Simulation summary

Task: estimate the PBEsol on HSE06 geometries result for a Zn-on-Y substitution in cubic yttrium oxide (charge +1, spin 1, on the Y site with 6 O at a mean 2.28 Å, about C2 symmetry, nucleus: Y with 6 O at 2.21 to 2.34 Å, 2.34 Å from the atom with the most spin, mean of 2 alike) (remark: a lower, rearranged state exists; the isotropic part lacks core polarization).
Answer: ⁸⁹Y Fermi contact coupling a_iso 2.34 MHz and Y-89 axial HFCC b (A∥ = a_iso + 2b) -0.06 MHz